ordered Hf0.5Zr0.5TaGe [I4mm, tetragonal]
functional: LDA (VWN)
density of states within about 0.2 eV of the Fermi level: 0.478 states/eV per atom

CSi6Sn3 [Imm2, orthorhombic], under 1 GPa
functional: rSCAN
density of states within about 0.2 eV of the Fermi level: 0.119 states/eV per atom

Y2Ir2In [Immm]
functional: mBEEF
density of states within about 0.2 eV of the Fermi level: 0.677 states/eV per atom

PbGe2Si5 [R3m]
functional: LDA
density of states within about 0.2 eV of the Fermi level: 0.110 states/eV per atom